formula  space group  case  functional  remark  EA [eV]
orthorhombic NbLaO₄  Cmc2₁  (0 1 0)-oriented surface, 14.6 Å thick layer  r²SCAN+D3(BJ)  -  3.27
ScMoO4F  C2/m  (001) surface, 14.8 Å film  hybrid DFT (HSE06)  -  4.74
orthorhombic ordered MgS₀.₂Se₀.₈  Immm  (0 1 0)-oriented surface, 8.1 Å thick layer  r²SCAN+D3(BJ)  -  2.99
NiCO5  P1  sheet, 1 layer  LDA+U  doubtful: the run may have ended in a false, metastable or unconverged electronic or spin state  6.08
rhombohedral LuFrSe₂  R3̄m  (112̄0)-oriented surface, 6.2 Å thick layer  DFT (r2SCAN)  -  2.12
rhombohedral OsFrF₆  R3̄  (112̄0)-oriented surface, 4.0 Å thick layer  DFT (r2SCAN)  -  4.95
monoclinic Ag₂CaBa₂S₄  C2/m  (0 1 0)-oriented surface, 4.0 Å thick layer  SOGGA  -  2.05
trigonal P  P3̄m1  2D sheet, 3-layer  r²SCAN+D3(BJ)  -  4.55